Computed values

CdHgZn2S4 (cadmium mercury zinc sulfide) (#1) was studied in hybrid DFT (HSE06), where its ΔEf equals -0.69 eV/atom.
CrIr3Ru2 (Amm2) was studied in MACE-MPA-0 (machine-learned potential), where its ΔEf equals -0.11 eV/atom.
Within PET-OMat-S (machine-learned potential), HgMnSeTe (#115) (remark: not the ground state) is found to have a ΔEf of -0.21 eV/atom.
YScGaN3 (Imm2) was studied in LAK, where its ΔEf equals -1.26 eV/atom.
Li2TaNbO6 (R3) was studied in DFT-PBEsol, where its ΔEf equals -2.70 eV/atom.
Within MACE-MPA-0 (machine-learned potential), MgZr3As (magnesium zirconium arsenide) (#221) is found to have a ΔEf of 0.00 eV/atom.
intermetallic Ti2Mo3 (#166) was studied in hybrid DFT (HSE06), where its ΔEf equals -0.11 eV/atom.
MgHg3SSe3 (#156) was studied in WC (remark: doubtful: it includes the strain energy of another functional's geometry), where its ΔEf equals -0.46 eV/atom.